Q: What does a collision-limit estimate on ωB97M(2)//PBE0-D3(BJ) give for the gas-phase reaction InCl2(OEt) → InCl2 + OEt (remark: not checked against measurements)?
A: The upper-limit estimate of log10(k∞ / s⁻¹) at T = 200 °C is -12.8, the upper-limit estimate of log10(k∞ / s⁻¹) at T = 300 °C is -7.1 and the upper-limit estimate of log10(k∞ / s⁻¹) at T = 400 °C is -3.1.